Computed values

Cl diffusion along the coincidence interface of Ir(111) with N-terminated wurtzite AlN(000-1), lattices matched 4:3 by surface cells, in-plane rotation 30°, AlN lattice strained to fit by 1% and 1% by RPBE (remark: the same calculation in r2SCAN missed its lab check; an idealized interface) → energy of the substitutional Cl above the most stable state of Cl there 0.00 eV, energy of the Cl interstitial or interstitialcy above the most stable state of Cl there 0.14 eV